Computed values

BaSr2Pd2 (#36), (100) surface, thickness t = 8.9 Å | DFT-PBEsol | vacuum work function: 2.59 eV
alpha-K3NiO2, neutral missing O atom, 24-atom host supercell, chemical potentials taken from the elemental phases | DFT-HSE06 (remark: doubtful: it includes the strain energy of another functional's geometry) | defect formation enthalpy ΔHf: 4.78 eV
CoNi4Al5 (#12), (100) surface, thickness t = 11.7 Å | DFT-HSE06 | calculated energy gap: 0.00 eV
MgZn2S3 (#36), (100) surface, thickness t = 17.4 Å | LAK | IP: 6.87 eV
RhPtNiGa (#216) | PBEsol+DMFT | largest lasting magnetic moment of any d shell in the paramagnetic regime: 0.624 μ_B | highest instantaneous on-site magnetic moment of the d electrons: 1.176 μ_B | quasiparticle mass enhancement 1/Z: 2.178
CuInGeO4 (#9), Cr substituting for Ge, 1/4 substitution | r²SCAN+rVV10 | calculated widest band gap in the vicinity of the Fermi level: 0.478 eV | calculated energy of the lowest unoccupied state relative to the highest occupied state: 0.478 eV
TaSn4S6Se4 (#156), Bi substituting for Sn (site 2 of 4), 1/12 substitution | DFT (LDA) (remark: doubtful: it includes the strain energy of another functional's geometry) | substitutional energy: 1.24 eV
BaMg2AuZn (I4mm) | PET-OMat-S (machine-learned potential) | lowest optical phonon frequency at Γ (imaginary shown as negative): 68.52 cm^-1
MnZn2O3 (#9), F substituting for O (site 1 of 3), 1/18 substitution | DFT-PBEsol (remark: doubtful: it relaxed to a cell whose proportions differ from the given one's by over 8%) | substitutional energy: 0.15 eV
YTi2Ga2 (#139), (100) surface, thickness t = 4.0 Å | PBEsol+SOC | magnetic moment: 0.51 μB per atom
TaCo4Al5 (#123), (101) surface, thickness t = 5.6 Å | DFT-HSE06 | calculated energy gap: 0.00 eV
ZrTa5Al2C4 (#164), Ti substituting for Ta (site 3 of 3), 1/20 substitution | DFT-r2SCAN | electronic density of states near the Fermi level (within about 0.4 eV): 0.259 states/eV per atom
Pd3AuCu (#15), (001) surface, thickness t = 4.5 Å | EAM (force field) | surface energy γ: 1.40 J/m²
Cs2Ni3S4 (Fmmm), neutral S interstitial, 36-atom cell | DFT-HSE06 | calculated widest band gap in the vicinity of the Fermi level: 2.371 eV | calculated energy of the lowest unoccupied state relative to the highest occupied state: 2.371 eV
Fe3Co4Ni5 (#10), Pt substituting for Ni (site 1 of 3), 1/10 substitution | DFT-PBEsol | substitutional energy: -0.14 eV
Mg2PdBi (#123), neutral Pd-on-Mg antisite defect, 32 atoms per supercell | DFT-HSE06 | electronic density of states near the Fermi level (within about 0.4 eV): 0.287 states/eV per atom
HfTa2NbN4 (P3m1) | DFT (LDA) | electronic density of states near the Fermi level (within about 0.2 eV): 0.188 states/eV per atom
Ga2GeO5 (Pnnm), Be substituting for Ge, 1 in 4 | DFT-PBEsol | total spin magnetic moment of the cell: 2 μ_B | largest on-site spin moment: 0.647 μ_B
CdHg3ZnSe5 (#44), Bi substituting for Se (site 4 of 5), 1/15 substitution | AM05 | calculated energy of the lowest unoccupied state relative to the highest occupied state: 0.000 eV
Si8C5Ge3 (#8), As substituting for Ge (site 1 of 3), 1/6 substitution | PET-MAD-S 1.6 (machine-learned potential) | substitutional energy: -0.19 eV
GeTiTe3 (#148) | rMS-RPBEl (remark: doubtful: it includes the strain energy of another functional's geometry) | enthalpy of formation: -0.39 eV/atom
FeSn (Cmmm) | MS-B86bl | electronic density of states near the Fermi level (within about 0.4 eV): 0.626 states/eV per atom | spin polarisation in the vicinity of the Fermi level: -13.02 % | largest on-site spin moment: 2.093 μ_B [expt.: FeSn (B35, P6/mmm): ordered moment 1.5 μB (for Fe, 77 K)]
La2GeMoO8 (#82), neutral missing O atom (next to 1 Mo), 24 atoms per supercell | r²SCANh | calculated widest band gap in the vicinity of the Fermi level: 2.072 eV | calculated energy of the lowest unoccupied state relative to the highest occupied state: 1.390 eV
ε-TiO | DFT-r2SCAN (remark: doubtful: the average over energy may be far from the value at the Fermi level itself, and can even change the other way) | electronic density of states near the Fermi level (within about 0.4 eV): 0.191 states/eV per atom